DFT results

Hf3Se [R3m] | DFT (r2SCAN) | formation enthalpy: -0.59 eV per atom
Y2Cr3O12 [P-4], spin polarization neglected | r²SCAN+U | volume: 19.8 A^3/atom